Calculated properties

[optB88-vdW//rev-vdW-DF2] BI3 on the (110) surface of molybdenum (remark: the same calculation in rev-vdW-DF2 missed its lab check on binding energies; some starts fell apart, so it may be short-lived): harmonic free energy of adsorption at 10 Pa (200 °C) = -0.20 eV, harmonic free energy of adsorption at 10 Pa (300 °C) = 0.06 eV, harmonic free energy of adsorption at 10 Pa (400 °C) = 0.31 eV
[ωB97X-D3(BJ)] gaseous Si(CH3)(OSiH3)2(OSi(CH3)3): dipole moment = 1.05 D
[PBEsol on r2SCAN geometries] hexagonal Si (silicon) [P63/mmc], slip by 1/3[-12-10] on (10-10), between atomic planes 2.21 Å apart (remark: not checked against measurements): unstable stacking fault energy (relaxed only along the normal) = 1496 mJ/m²
[LAK ΔSCF on r2SCAN geometries] amorphous indium-gallium oxide (1:1 In:Ga), random atom, defect-free (remark: not checked against measurements; a learned potential made the glass): core-level O 1s binding-energy shift (relative to its element's mean in the defect-free film, mean over 32 sites) = 0.05 eV, core-level O 1s binding-energy shift (relative to its element's mean in the defect-free film, lowest of 32 sites) = -0.89 eV, core-level O 1s binding-energy shift (relative to its element's mean in the defect-free film, highest of 32 sites) = 1.07 eV, scatter (1σ) of the core-level O 1s binding-energy shift (over 32 sites) = 0.48 eV, core-level O 1s binding-energy shift (relative to its element's mean in the defect-free film, mean over the 7 sites where it's bonded to 2 In and 1 Ga) = -0.37 eV, core-level O 1s binding-energy shift (relative to its element's mean in the defect-free film, mean over the 6 sites where it's bonded to 2 In and 2 Ga) = 0.42 eV
[r2SCAN] interstitial H in amorphous InGaZnO4 (cooled at 3 K/ps), charge -1, with H bonded to Ga at 1.63 Å, In at 2.13 Å, and 2.55 Å from the nearest O (remark: a learned potential made the glass; this method's wavenumbers just missed their lab check): highest harmonic wavenumber of H = 1672 cm-1, Bader charge of H = -0.45 e
[HSE06] one added water molecule (whole or as two hydroxyls) in amorphous In-Ga-Zn oxide (In:Ga:Zn = 1:3:6), at a site beside a void where it rests at charge 0 as two hydroxyls, with O bonded to Zn at 2.01 Å, Zn at 2.22 Å, In at 2.28 Å, and O bonded to Ga at 2.06 Å, In at 2.17 Å, In at 2.20 Å, Fermi level at the conduction band minimum, against water vapour (remark: a learned potential made the glass; not checked against measurements, and a related check on crystals missed; without dispersion; one site in one model): formation energy (charge 0) = -0.73 eV
[HSE06 on r2SCAN geometries] amorphous indium-zinc oxide (1:2 In:Zn), In atom (bonded to 5 O; 3.26 Å from the defect) at interstitial H (charge -1; as H on metal; nearest metals Zn at 1.6 Å, In at 2.0 Å, Zn at 2.3 Å, Zn at 2.8 Å and In at 3.3 Å) (remark: such values missed their lab check, which had only other elements; a learned potential made the glass; usually not the lowest form at this charge): quadrupole coupling C_Q of ¹¹⁵In = 102 MHz
[r2SCAN-D4//ωB97X-D3(BJ)] gas-phase dissociation InH2(OSiMe3) → InH2 + OSiMe3 (remark: not checked against measurements): bond dissociation energy at 0 K = 3.91 eV
[scalar-relativistic Hartree-Fock] single gas-phase pair of neutral Cu and Br atoms, lowest electronic state found, classical scattering by the repulsive part of the potential, by centre-of-mass energy (remark: not checked against measurements): momentum-transfer cross section (at 100 eV) = 3.67 Å², momentum-transfer cross section (at 300 eV) = 2.34 Å², momentum-transfer cross section (at 1000 eV) = 1.32 Å², momentum-transfer cross section (at 3000 eV) = 0.678 Å²
[r2SCAN+rVV10] HfAl2O5 glass, reaction Al-O + NH3 → Al-NH2 + H-O of one molecule with one Al-O bond, at one 1.8 Å bond picked for a low transition state, with the attacked Al bonded to 4 O, and the leaving O to 3 Al at angles of 120° and 131° to the bond, at the transition state (remark: a learned potential made the glass; other bonds change too): Bader charge of the attacked Al = 2.49 e, Bader charge of the leaving O = -1.56 e, Bader charge of the molecule's N = -1.52 e, Bader charge of the transferred H = 0.56 e
[PBEsol] polar orthorhombic (Pca21) ZrO2 with Si on 6.25% of the cation sites and Ce on 6.25% of the cation sites, stress-free, one quasi-random Zr28Si2Ce2O64 cell (remark: not checked against measurements): lattice constant a = 5.271 Å, lattice constant b = 5.055 Å, lattice constant c = 5.071 Å
[LAK on r2SCAN geometries] amorphous indium-gallium oxide (1:2 In:Ga), O atom (bonded to 2 In and 2 Ga; 3.99 Å from the defect) at interstitial H (charge +1; as a hydroxyl; nearest metals Ga at 2.5 Å, In at 2.6 Å, In at 2.6 Å, In at 2.9 Å and In at 2.9 Å) (remark: such values missed their lab check; a learned potential made the glass; includes a lasting rearrangement of the glass): quadrupole coupling C_Q of ¹⁷O = 2.70 MHz
[HSE06 + Boltzmann transport with a constant relaxation time] tetragonal TlCu4Se3 [P4/mmm], r2SCAN structure (remark: the same calculation in r2SCAN missed its lab check on Hall coefficients for a constant mean free path; the mean Hall coefficient's sign depends on the scattering that is assumed; so anisotropic that a polycrystal's value can lie far from the mean): ordinary weak-field Hall coefficient at 295 K (negative if electron-like) (field along a) = -2.84 ×10⁻¹⁰ m³/C, ordinary weak-field Hall coefficient at 295 K (negative if electron-like) (field along c) = 3.12 ×10⁻¹⁰ m³/C, ordinary weak-field Hall coefficient at 295 K (negative if electron-like) (averaged over directions) = -0.852 ×10⁻¹⁰ m³/C
[transition-state theory on r2SCAN+rVV10] bare (0001) face of ruthenium, reaction [C4H9S]* + Hf(NEtMe)4 → NEtMe* + [C4H9S]Hf(NEtMe)3 (Hf(NEtMe)4 = tetrakis(ethylmethylamido)hafnium) at a full inhibitor layer of butanethiol (bound by BuSH → C4H9S* + ½ H2; 5.7 per nm²), 1.57 nm² cell, gas at 10 Pa (remark: not checked against measurements; a surface atom is drawn up, over an unknown barrier; an inhibitor lifts off the surface, over an unknown barrier; from a constrained structure, not a true saddle; the final products' energy is unknown; with estimated vibrations): log10 of the net rate per site in s⁻¹, ignoring competing reactions (150 °C) = -90.1, log10 of the net rate per site in s⁻¹, ignoring competing reactions (250 °C) = -74.2, log10 of the net rate per site in s⁻¹, ignoring competing reactions (350 °C) = -63.4
[r2SCAN] polar orthorhombic (Pca21) Hf0.5Zr0.5O2 with Nb on 6.25% of the cation sites and N on 3.12% of the anion sites, stress-free, one quasi-random Hf15Zr15Nb2O62N2 cell, uniform polarization reversal with the polar and spacer layers swapping roles (remark: not checked against measurements; another path to the same state is lower): switching barrier = 58.2 meV per formula unit
[r2SCAN+rVV10] β-Si3N4 (0001) surface with NH2 and NH densities of 6.0 and 6.0 nm⁻², respectively, reaction N-H* + SiH3(NiPr2) → N-SiH3* + HNiPr2 (first ligand exchange), 1.50 nm² cell: zero-point correction to the activation barrier (from the adsorbed state) = -0.09 eV, zero-point correction to the transition-state energy (relative to the separated reactants) = -0.08 eV, zero-point correction to the adsorption energy before reaction = 0.01 eV, zero-point correction to the reaction energy (from the separated reactants to the separated products) = 0.02 eV
[RPBE on rescaled r2SCAN geometries] TaP [I41md], free-standing 1.74 nm thick (112) film, 16 atomic layers, unlike faces with the top one Ta-terminated, 300 K, current along [1-10] (remark: not checked against measurements; functionals differ widely on its moments): ballistic conductance per width = 3.33 G₀/nm, ballistic conductance per cross-sectional area = 0.147 ×10¹⁵ S/m², ratio to the bulk's ballistic conductance per area = 2.76, ratio to the bulk's conductivity (at the same constant relaxation time) = 0.994, share of the ballistic conductance in the majority spin channel = 39 %
[r2SCAN with half a core hole] amorphous Ga2O3, O atom (of a hydroxyl; neighbours Ga at 1.96 Å (which has 4 O), Ga at 2.15 Å (6 O), Ga at 2.25 Å (5 O); H at 0.979 Å; 0.98 Å from the defect) at interstitial H (charge +1; as a hydroxyl; nearest metals Ga at 2.5 Å, Ga at 2.7 Å, Ga at 2.8 Å, Ga at 2.8 Å and Ga at 2.8 Å), 1 eV broadening, energy scale calibrated to ZnO's measured peak (remark: such values missed their lab check; a learned potential made the glass): onset of the O K-edge absorption (where the cross-section reaches 0.25 Mb) = 534.82 eV, centroid of the O K-edge absorption (over 528 to 548 eV) = 540.34 eV, peak energy of the O K-edge absorption (1st of 5 peaks) = 536.5 eV, peak energy of the O K-edge absorption (2nd of 5 peaks) = 538.0 eV, peak energy of the O K-edge absorption (3rd of 5 peaks) = 539.4 eV, peak energy of the O K-edge absorption (4th of 5 peaks) = 540.7 eV
[scalar-relativistic Hartree-Fock] single gas-phase pair of neutral P and Ni atoms, lowest electronic state found, head-on collision, by centre-of-mass energy (remark: not checked against measurements): distance of closest approach (at 3 eV) = 1.759 Å, distance of closest approach (at 10 eV) = 1.442 Å, distance of closest approach (at 30 eV) = 1.146 Å, distance of closest approach (at 100 eV) = 0.884 Å, distance of closest approach (at 300 eV) = 0.684 Å, distance of closest approach (at 1000 eV) = 0.4664 Å
[LC-ωPBE-D3(BJ)/SMD//B3LYP-D4] aqueous-phase scission of the germanium–oxygen bond in GeF3-OGe(OH)3 (a molecular model for GeO2) by HCl, 3 further explicit waters, etchant at 1 mol/L, its parts already together, associative path (remark: this method missed its lab check): Gibbs energy barrier at 25 °C (largest rise from the reactants or any minimum reached first) = 23.1 kJ/mol, log10 of the Eyring rate per bond in s⁻¹ (25 °C, 1 mol/L of preassociated etchant) = 8.7
[HSE06] stack of HfO2/SiO2 on Si0.5Ge0.5(001) strained to Si, interface 1, the upper (001) face of Si0.5Ge0.5 against SiO2 (remark: one small model of the interface; the alloy is an ordered stand-in; this method missed its lab check): valence band offset (VBM of Si0.5Ge0.5 less that of amorphous SiO2) = 4.49 eV, conduction band offset (CBM of amorphous SiO2 less that of Si0.5Ge0.5) = 2.25 eV
[r2SCAN] ZrN [Fm-3m], Si on Zr's site, rich limits set by the pure elements or spontaneous vacancies, ignoring other compounds (remark: not checked against measurements): solution energy (Zr-rich, Si from bulk Si) = 4.76 eV, solution energy (N-rich, Si from bulk Si) = 2.54 eV
[ωB97X-D3(BJ)] pre-reactive complex for gas-phase ligand exchange between IrF6 and AlH(CH3)2 to form IrHF5 and Al(CH3)2F, quartet: Al-F distance (bond that the reaction forms) = 1.88 Å, Al-F Mayer bond order (bond that the reaction forms) = 0.54
[PBEsol ΔSCF on r2SCAN+rVV10 geometries] pristine monoclinic HfO2(-111), surface O atom (bonded to H and 2 Hf; 0.1 Å above the adsorbate-free surface's top heavy atom) beside reacted H2O2 (split into HO2 (on Hf) and H (on O)), coverage 0.76 per nm² (remark: its lab check passed, but had no case like this; other products may be lower): core-level O 1s binding energy (from the vacuum level of the adsorbate-free surface, calibrated to one measured line) = 537.21 eV, core-level O 1s binding-energy shift (relative to the substrate's own line) = 1.56 eV